TiRu (Pm-3m, cubic), C in an interstitial position (C_i), P_CH4 = P_H2 = 1 bar, solid solution only, compounds not considered / RPBE on rescaled r2SCAN geometries (remark: not checked against measurements) / log10 of the solubility in C atoms per host atom (100 °C): -26.3 / log10 of the solubility in C atoms per host atom (400 °C): -12.2 / log10 of the solubility in C atoms per host atom (800 °C): -5.4
amorphous In-Ga-Zn-O (In:Ga:Zn = 1:2:1), Zn atom (bonded to 4 O; 3.61 Å from the defect) at interstitial H (charge -1; as a hydroxyl; nearest metals Ga at 2.4 Å, Zn at 2.6 Å, In at 3.0 Å, Ga at 3.1 Å and Ga at 3.5 Å) / LAK on r2SCAN geometries (remark: such values missed their lab check; a learned potential made the glass; it may ionize in a larger cell; metals trap two of the electrons, and in HSE06 such forms are almost never as stable as charge +1) / quadrupole coupling C_Q of ⁶⁷Zn: 15.9 MHz
amorphous Ga-Zn mixed oxide with a molar Ga-to-Zn ratio of 2:1, O atom (bonded to 2 Ga and 1 Zn; 2.48 Å from the defect) at an O vacancy holding two H (charge +2; as one H on metal and a hydroxyl; the missing O was bonded to 2 Ga and 1 Zn; nearest metals Ga at 1.7 Å, Zn at 2.0 Å, Ga at 2.5 Å, Zn at 2.9 Å and Ga at 3.1 Å) / HSE06 on r2SCAN geometries (remark: such values missed their lab check; a learned potential made the glass; includes a lasting rearrangement of the glass) / quadrupole coupling C_Q of ¹⁷O: 5.67 MHz
monoclinic Ga2O3, complex of Li incorporated on the Ga sublattice and Zr incorporated on the Ga sublattice (Li_Ga–Zr_Ga), charge 0, spin 1/2, on the Ga site with 4 O at a mean 1.84 Å and the Ga site with 6 O at a mean 2.00 Å, about C1 symmetry, nucleus: Zr with 6 O at 1.92 to 2.29 Å, part of the defect, 4.48 Å from the atom with the most spin / DD-PBE0 on HSE06 geometries (remark: the isotropic part lacks core polarization) / axial ⁹¹Zr hyperfine coupling b (A∥ = a + 2b): -0.14 MHz
gaseous Pt(CO)2(thf), name: dicarbonyl(tetrahydrofuran)platinum / ωB97M-V without VV10//ωB97X-D3(BJ) / dipole moment: 4.35 D
Zr (P63/mmc), Fe migration by the interstitial mechanism / r2SCAN meta-GGA (remark: this method missed its lab check) / energy of the highest saddle above the substitutional guest: 0.84 eV
TiSi2(C54)(001), rearranged from the bare surface, at 7.7 adsorbed I per nm², lateral cell area of 1.57 nm² / r2SCAN+rVV10 (remark: a rebuilt layer, which a real surface needn't reach) / work function: 5.10 eV / change in work function from the unmodified surface: 0.60 eV
amorphous InGaZnO4 of low density (5.24 g/cm³), O atom (neighbours Ga at 1.86 Å (which has 4 O), Zn at 1.99 Å (5 O), Zn at 2.06 Å (5 O), In at 2.34 Å (6 O)), defect-free, quenched sample 5, 1 eV broadening, energy scale calibrated to ZnO's measured peak / r2SCAN with a full core hole (remark: such values missed their lab check; a learned potential made the glass) / onset of the O K-edge absorption (where the cross-section reaches 0.25 Mb): 532.20 eV / centroid of the O K-edge absorption (over 528 to 548 eV): 538.56 eV / peak energy of the O K-edge absorption (1st of 2 peaks): 534.6 eV / peak energy of the O K-edge absorption (2nd of 2 peaks): 538.5 eV
freestanding HfO2 membrane with (111) faces and 8 cation layers, derived from the polar oIII polymorph (Pca2_1), polar axis along c, 4 O per surface replaced by 2 F each, per 45 Å² cell / one-shot HSE06 on r2SCAN+rVV10 orbitals and geometries (remark: not checked against measurements; includes the effect of the field from its faces' net charge) / excess energy per surface area (mean of both faces, relative to the crystal and free HF and H2O at 0 K): -0.878 J/m² / energy relative to the bulk monoclinic (P21/c) phase and free HF and H2O at 0 K: -81.9 meV per cation
amorphous In-Ga-Zn oxide (In:Ga:Zn = 1:1:2), Ga atom (neighbours O at 1.82, 1.85, 1.85 and 1.87 Å; nearest metal Ga at 3.06 Å), defect-free, quenched sample 7 / LAK ΔSCF on r2SCAN geometries (remark: not checked against measurements; a learned potential made the glass) / core-level Ga 2p binding-energy shift (relative to its element's mean in the defect-free film): -0.01 eV
reaction H2* → 2 H* on Al-terminated Al3Ta(110) precovered with 3.6 N(CH3)2 per nm², simulation cell of 1.4 nm² in the surface plane / optB88-vdW//rev-vdW-DF2 (remark: not checked against measurements) / reaction energy (each species adsorbed separately): -0.50 eV
the reaction Hf(NH2)CpCl* → Hf(NH2)Cl* + (Cp)* on Hf/N-terminated HfN(100) / RPBE//rev-vdW-DF2 (remark: a much lower path may exist) / activation barrier from the adsorbed reactant: 1.41 eV
gaseous GaMe2(NC4H8), name: dimethyl(pyrrolidino)gallium / CCSD(T)//ωB97X-D3(BJ) (remark: not checked against measurements) / adiabatic ionization energy: 7.32 eV
polar o-phase (Pca21) Hf0.5Zr0.5O2(001) with RuAl(110) top and bottom contacts shorted together, 8 cation planes thick, ordered alloy, CsCl-type RuAl strained to fit the film, abrupt single-domain model, polarization counted from cubic fluorite, with 1/2 N added for each outermost cation at its top interface, polarized away from the top interface, planes counted from the interface that the polarization points away from / r2SCAN+rVV10 (remark: not checked against measurements) / density of states at the Fermi level in cation plane 1: 0.048 per eV per cation / density of states at the Fermi level in cation plane 2: 0.0033 per eV per cation / density of states at the Fermi level in cation plane 3: 0.00020 per eV per cation / density of states at the Fermi level in cation plane 4: 1.6e-05 per eV per cation / density of states at the Fermi level in cation plane 5: 3.2e-05 per eV per cation / density of states at the Fermi level in cation plane 6: 0.00038 per eV per cation
Al3Ir (P63/mmc), free-standing 1.49 nm thick (11-20) film, 7 atomic layers / r2SCAN meta-GGA / density of states at the Fermi level: 0.147 states/(eV atom)
SiH2I2* → SiH2I* + I* on Br-precovered, Si-terminated tetragonal WSi2(112) (6.4 Br/nm²), simulation cell of 1.24 nm² in the surface plane / r2SCAN+rVV10//rev-vdW-DF2 (remark: not checked against measurements; the surface itself rearranges; the layer rearranges into a higher form than its reference, and a lower one may exist; the layer has a lower arrangement that the search missed) / reaction energy (each species adsorbed separately): 0.50 eV
ZrHfO4 (Pc, monoclinic), complex of Ga incorporated on the Hf sublattice and Ga incorporated on the Hf sublattice (Ga_Hf–Ga_Hf), polar orthorhombic phase, Hf and Zr in alternate (001) planes, charge -1, spin 1/2, about C1 symmetry, nucleus: Zr with 7 O at 2.03 to 2.29 Å, 2.19 Å from the atom with the most spin / PBEsol on HSE06 geometries (remark: this charge is never the stable one; the sign means little, as η is near 1) / quadrupole coupling eQVzz/h of ⁹¹Zr: 27.1 MHz
a C dangling bond (backed by three Si) near the interface of nitrided SiO2 on the polar faces of 4H-SiC, 0.9 Å into the 4H-SiC from interface 2, the C face, (000-1), of 4H-SiC against nitrided SiO2, total charge 0, reaction: C-H + H′2 → C-H′ + HH′ / r2SCAN + harmonic transition-state theory (remark: one path at one site in one model; only H's modes are counted; no tunnelling; the same calculation in HSE06 missed its lab check) / kinetic isotope effect on the forward rate, hydrogen over deuterium (at 125 °C): 3.7 / kinetic isotope effect on the forward rate, hydrogen over deuterium (at 400 °C): 2.3 / kinetic isotope effect on the reverse rate, hydrogen over deuterium (at 125 °C): 3.7 / kinetic isotope effect on the reverse rate, hydrogen over deuterium (at 400 °C): 2.3
beta-Si3N4, complex of C incorporated on the Si sublattice and Ge incorporated on the Si sublattice (C_Si–Ge_Si), charge +1, spin 1/2, about C1 symmetry, nucleus: N with 2 Si at 1.72 to 1.73 Å, with the most spin / r2SCAN on HSE06 geometries (remark: in a test radical the isotropic part was over 25% off the all-electron value) / isotropic ¹⁴N hyperfine coupling a: 47.1 MHz / axial ¹⁴N hyperfine coupling b (A∥ = a + 2b): 36.6 MHz
near-interfacial O vacancy in the Al2O3/GaAs(001) heterostructure (As-terminated substrate), 4.7 Å from the upper As-terminated (001) face of GaAs, interface 1, into amorphous Al2O3, 2 Al bonded / TASK (remark: one site in one model; one charge is only metastable; a lower structure may be missing; the same calculation in HSE06 missed its lab check) / transition level above valence band of GaAs (+2/+1): -0.33 eV / transition level above valence band of GaAs (+2/0): -0.66 eV
VN (P-6m2, hexagonal), vacancy-mediated migration of Ta, substituting for V, as a complex with a vacant V site / r2SCAN meta-GGA (remark: not checked against measurements; activation energies built on it missed their lab check) / migration barrier (within the (001) plane): 3.12 eV / upper bound on the migration barrier (in all three dimensions): 3.97 eV / top of the highest hop in which the guest moves (above the lowest guest-vacancy pair): 3.12 eV
carbon substituting for oxygen together with added hydrogen near the amorphous Al2O3/amorphous InGa3Zn2O8 interface, distance from interface 1 into the amorphous InGa3Zn2O8: 5.9 Å / HSE06 hybrid DFT (remark: one site in one model; the passivant doesn't stay bonded at the defect) / net spin moment (charge state +4): 1 μB / largest Hirshfeld spin of one atom, on C (charge state +4): 0.52 μB
otherwise H-covered Ge0.875Sn0.125(001)-2×1, strained to the lattice of Ge (−1.9%), reaction SiH2Cl2(g) → SiH2Cl* + Cl* (dissociative adsorption) at the two atoms of one dimer (bare Ge and bare Ge), 2.56 nm² cell / rev-vdW-DF2//r2SCAN+rVV10 (remark: not checked against measurements; one random arrangement of the alloy) / adsorption energy before reaction (negative if bound): -0.41 eV / reaction energy (from the separated reactants to the product): -1.21 eV
[Fe(C2H4NO2)(OH)(H2O)3] species in an aqueous medium, octahedral, quintet, ligand bound by 1 amine N and 1 carboxyl O; ligand, in any protonation state: glycinate / ωB97M-V/SMD//B3LYP-D4 with no outer waters / intrinsic atomic orbital charge on Fe: 1.38 e / intrinsic atomic orbital charge on the glycinate ligand: -0.78 e / mean intrinsic atomic orbital charge per water ligand: 0.06 e / intrinsic atomic orbital charge on the hydroxide ligand: -0.79 e / intrinsic atomic orbital charge on the most positive H: 0.426 e / spin population on Fe: 3.76